We ran DFT-PBEsol on Rh$_{2}$Ti$_{5}$Ta in P-4m2, No. 115 and found that its average DOS within approximately ±0.2 eV of the Fermi level is 1.305 states/eV per atom.

We ran GAM on Ni$_{2}$ZrSi$_{2}$ in I4/mmm, No. 139 (-2.25% biaxial strain parallel to (110)) and found that its average DOS within approximately ±0.2 eV of the Fermi level is 0.570 states/eV per atom, its energy relative to the unstrained structure is 21.43 meV per atom and its average in-plane normal stress (+ tensile, − compressive) is -11.56 GPa.

When Zn$_{4}$Cu$_{2}$Rh in I4/mmm, No. 139 is calculated with DFT (LDA), the average DOS within approximately ±0.2 eV of the Fermi level is 0.341 states/eV per atom.

When AlCa$_{2}$Si$_{3}$ in Imm2, No. 44 is calculated with MS2, the average DOS within approximately ±0.2 eV of the Fermi level is 0.281 states/eV per atom.